Simulation summary

crystal	symmetry	case	method	remark	result
free-standing fluorite (Fm-3m) CeO2(111) slab with 6 cation layers	-	1×2 cell, bare, 2 Y on Ce sites and 1 O vacancy per 102 Å² cell, dopants in the outermost cation layer	one-shot HSE06 on r²SCAN+rVV10 orbitals and geometries	not checked against measurements	solution energy (taking up bixbyite Y2O3 and giving off fluorite CeO2) 0.273 eV per Y
gas-phase reaction SiF3OCH3 + CH3OH → SiF2(OCH3)2 + HF	-	-	ωB97X-D3(BJ)	-	entropy change of the reaction at 298 K and 1 bar -14.0 J/(mol K); zero-point energy correction to the reaction enthalpy -5.7 kJ/mol
rhombohedral perovskite AlLaO3	-	Mn replacing Al (Mn_Al), most stable configuration of each charge state	DD-r²SCAN	rough, as the host's stress is far from linear; not checked against measurements	relaxation volume of the defect with charge -1, electron chemical potential at the VBM 13.5 Å^3; Ω_rel for q = -1 with EF at the conduction-band minimum 14.8 Å^3
aqueous [Hf(C10H14N2O8)(H2O)2]²⁺	-	square antiprismatic, singlet, ligand bound by 2 amine N and 4 carboxyl O, protonated at carboxyl O ×2; ligand, in any protonation state: ethylenediaminetetraacetate	ωB97M-V/SMD//B3LYP-D4 with no outer waters	-	HOMO energy -10.712 eV; E_LUMO (possibly a diffuse state) 0.429 eV; solvation energy from a continuum solvent model -924.9 kJ/mol; electric dipole moment with respect to the center of mass 20.52 D
reaction MoH2Cp2(g) + 26/3 O3(g) → Mo(s) + 10 CO2(g) + 6 H2O(g)	-	-	optB88-vdW//rev-vdW-DF2	this method missed its lab check, putting depositions too far uphill	ΔE_rxn (electronic) -66.89 eV; ΔrG at 200 °C, pi = 1 bar for every gas -70.57 eV; ΔrG at 300 °C, pi = 1 bar for every gas -71.46 eV; ΔrG at 400 °C, pi = 1 bar for every gas -72.33 eV
amorphous ternary oxide containing indium and gallium in a mole ratio of 1 to 5	-	Ga atom (bonded to 5 O; to 6 O without the defect; 2.36 Å from the defect) at an O vacancy with two H 4.2 and 7.2 Å away (charge +2; as one H on metal and a hydroxyl; the missing O was bonded to 3 Ga; the metals nearest to the vacant site are Ga at 1.9 Å, Ga at 2.2 Å, Ga at 2.3 Å, Ga at 3.0 Å and Ga at 3.0 Å)	r2SCAN meta-GGA	not checked against measurements; a learned potential made the glass; without the cell's charged background, about 0.2 eV higher per unit of positive charge; with the core hole its sign may differ	initial-state Ga 1s core-level shift (CLS) from the mean Ga binding energy in the defect-free film 0.30 eV; initial-state Ga 1s core-level shift (CLS) from the same atom's binding energy in the pristine structure 0.32 eV
rhombohedral Bi2Se3	R-3m	vanadium replacing Bi	DD-RSH-CAM	this method missed its lab check	highest thermodynamically stable charge state 0.00 e; lowest value of q among the stable charge states -1 e
amorphous In-Ga-Zn oxide (In:Ga:Zn = 3:2:1)	-	Zn atom (bonded to 3 O and 1 H; to 4 O without the defect; 1.82 Å from the defect) at an O vacancy holding two H (charge +2; as one H on metal and a hydroxyl; the missing O was bonded to 2 In, 1 Ga and 1 Zn; nearest metals Zn at 1.8 Å, Ga at 1.9 Å, In at 2.8 Å, In at 2.8 Å and In at 3.2 Å)	r2SCAN meta-GGA	such values missed their lab check; a learned potential made the glass	⁶⁷Zn quadrupole coupling C_Q (eQV_zz/h) 22.4 MHz; asymmetry parameter η of the electric field gradient tensor 0.36
the reaction Ni(dmap)2* → Ni(dmap)* + dmap* on Ni/Si-terminated NiSi(111) precovered with 2.6 H per nm²	-	1.54 nm² cell, dmap: 1-dimethylamino-2-propoxide	rev-vdW-DF2	this method missed its lab check on clean surfaces' barriers; the clean surface was searched harder than the layer	transition-state destabilisation relative to the clean surface, both energies referenced to the gas (positive = less stable) 0.80 eV
fluorinated anatase TiO2(101), with 5.2 terminal F and 5.2 bridging F per nm², after adsorbing 0.9 HF per nm²	-	1.16 nm² cell	r²SCAN+rVV10	-	no. of broken back bonds (whole cell) 0
GaN	-	complex of Ca replacing Ga and Mn replacing Ga (Ca_Ga–Mn_Ga), charge +1, spin 1, about Cs symmetry, nucleus: Mn with 4 N at 1.73 to 1.83 Å, part of the defect and with the most spin	HSE06 hybrid DFT	-	spin density integrated over the atom's Voronoi cell 2.151 electrons; s-projected spin magnetization within the atom's PAW sphere 0.015 electrons; site-projected net spin of p character (PAW sphere) -0.005 electrons; d-projected spin magnetization within the atom's PAW sphere 2.114 electrons
hexagonal La2O3	-	complex of Y replacing La and an O vacancy (Y_La–V_O), charge 0, on the O site with 6 La at 2.73 Å, atom: O with 5 La at 2.68 to 2.75 Å and 1 Y at 2.80 Å, 2.8 Å from the defect	r²SCAN ΔSCF	such values missed their lab check	O 1s core-level shift relative to the same site in the perfect crystal -0.06 eV; O 1s BE shift referenced to the mean over O sites in the pristine host -0.32 eV; initial-state component of the oxygen 1s XPS chemical shift, referenced to the same crystallographic site in the defect-free host -0.02 eV; final-state contribution to the O 1s core-level shift relative to the same site in the perfect crystal -0.04 eV
Mg_n cluster (n = 4) adsorbed on a 1T-phase PtSe2 monolayer	-	without surface reaction	r²SCAN+rVV10	this method missed its lab check; rests on an intact structure that is metastable against reacting with the surface; the flat form isn't level	energy of the heaped or upright form relative to the flat-lying form 0.18 eV
Si(110), with one H on each top Si atom	-	etch step Br2(g) → Br (on a further Si) + Br (on the site's own Si), with the surface's Si-Si parted, and Si-H formed (the first reaction of Br2 near the Si-H end group's bond of (*Si)(*SiH)2SiH), 1.25 nm² cell	RPBE//r²SCAN+rVV10	not checked against measurements	initial-state adsorption energy Ead (negative for binding) -0.01 eV; relative energy of the product (separated reactants = 0) 0.08 eV
amorphous In-Ga-Zn oxide (In:Ga:Zn = 1:4:1)	-	In atom (with a share of the trapped electrons; neighbours O at 2.23, 2.24, 2.28, 2.36 and 2.45 Å; nearest metal Zn at 2.61 Å; 3.31 Å from the defect) at interstitial H (charge -1; as a hydroxyl; nearest metals Ga at 2.3 Å, Ga at 2.5 Å, Ga at 2.5 Å, Ga at 2.9 Å and In at 3.3 Å)	r²SCAN ΔSCF	not checked against measurements; a learned potential made the glass; metals trap two of the electrons, and in HSE06 such forms are almost never as stable as charge +1; includes a lasting rearrangement of the glass; without the cell's charged background, about 0.2 eV higher per unit of positive charge	In 3d binding energy relative to the average for indium in the defect-free film -0.74 eV
Hf0.75Zr0.25O2 in the tetragonal P42/nmc structure with Sr replacing 6.25% of the cations, charge-balanced by vacancies on 3.12% of the O sites	-	fully relaxed, single Hf23Zr7Sr2O62 SQS	HSE06 on r²SCAN+rVV10 geometries	the same calculation in r2SCAN+rVV10 missed its lab check; the tetragonal cell is distorted, and is tetragonal only on average	E − E_Pca2_1 -18.7 meV per formula unit